We ran r2SCAN meta-GGA on Sc substituting for Hf in Sr2HfSnO6 in P21/c (1 in 4) (remark: doubtful) and found that its ΔE_sub is 3.09 eV.

We ran DFT (PBEsol) on a neutral N interstitial in Ba8Sb5Te in I-4 (28-atom cell, from the pure elements) and found that its formation enthalpy is 1.07 eV.